With LAK with a full core hole on r2SCAN geometries, we obtain for an O atom (neighbours Zn at 1.98 Å (which has 4 O), Zn at 2.02 Å (5 O), Ga at 2.03 Å (5 O), In at 2.07 Å (4 O)) in amorphous In-Ga-Zn-O (In:Ga:Zn = 1:3:2) (defect-free, quenched sample 7, 1 eV broadening, energy scale calibrated to ZnO's measured peak) (remark: not checked against measurements; a learned potential made the glass) an O K-edge absorption intensity at the top of peak 1 of 3 (as a cross section) of 0.95 Mb, an O K-edge absorption cross section at the 2nd of 3 peaks of 0.69 Mb and a photoabsorption cross-section σ at the 3rd of 3 O K-edge peaks of 0.61 Mb.
Calculations on an O atom (neighbours Ga at 1.84 Å (which has 4 O), Ga at 1.98 Å (3 O), In at 2.22 Å (6 O); 3.14 Å from the defect) at an O vacancy (charge 0; the missing O was bonded to 1 In and 2 Ga; nearest metals In at 1.8 Å, Ga at 1.8 Å, Ga at 3.0 Å, Ga at 3.1 Å and Ga at 3.5 Å) in amorphous In-Ga mixed oxide with a molar In-to-Ga ratio of 1:5 (1 eV broadening, energy scale calibrated to ZnO's measured peak) with LAK with a full core hole on r2SCAN geometries (remark: not checked against measurements; a learned potential made the glass) yield an O K-edge absorption intensity at the top of peak 1 of 3 (as a cross section) of 1.09 Mb, an O K-edge absorption cross section at the 2nd of 3 peaks of 0.72 Mb and a photoabsorption cross-section σ at the 3rd of 3 O K-edge peaks of 0.44 Mb.
Calculations on an O atom (neighbours Ga at 1.88 Å (which has 4 O), Ga at 1.89 Å (4 O), Ga at 1.91 Å (4 O)) in amorphous Ga-Zn mixed oxide with a molar Ga-to-Zn ratio of 5:1 (defect-free, quenched sample 5, 1 eV broadening, energy scale calibrated to ZnO's measured peak) with r2SCAN with a full core hole (remark: not checked against measurements; a learned potential made the glass) yield an O K-edge absorption intensity at the top of peak 1 of 3 (as a cross section) of 1.59 Mb, an O K-edge absorption cross section at the 2nd of 3 peaks of 0.87 Mb and a photoabsorption cross-section σ at the 3rd of 3 O K-edge peaks of 0.35 Mb.
With LAK with a full core hole on r2SCAN geometries, we obtain for an O atom (neighbours Ga at 1.82 Å (which has 4 O), Zn at 1.87 Å (4 O), Zn at 1.93 Å (4 O)) in amorphous Ga-Zn mixed oxide with a molar Ga-to-Zn ratio of 2:1 (defect-free, quenched sample 7, 1 eV broadening, energy scale calibrated to ZnO's measured peak) (remark: not checked against measurements; a learned potential made the glass) an O K-edge absorption intensity at the top of peak 1 of 2 (as a cross section) of 1.32 Mb and an O K-edge absorption cross section at the 2nd of 2 peaks of 0.82 Mb.